Simulation summary

PBE0-D3(BJ)//ωB97X-D3(BJ) predicts that the gas-phase ion-pair formation e⁻ + GeF2Cl → GeF2⁺ + Cl⁻ + e⁻ (remark: not checked against measurements) has an Eth (thermochemical, 0 K) of 9.64 eV. DFT-PBEsol gives a single Ru atom adsorbed on Ir(110) (remark: functionals disagree on its spin) an energy change when the adatom swaps with a surface atom of -0.024 eV. DFT-PBEsol predicts that randomly placed Hf vacancies in HfSi [Pnma] (6.2 per 100 lattice sites, or 12% of the Hf sites) has a Fermi-level DOS per atom of 0.40 states/(eV atom). DFT-HSE06 gives Nb substituting for Si in beta-silicon carbide (defect charge of +1) (remark: from a small supercell, whose images affect the defect strongly) a distance between Nb and its 4 nearest C neighbours of 2.01 Å and a spring constant along the Nb–C axis for each of the 4 nearest C atoms of 15.7 eV/Å².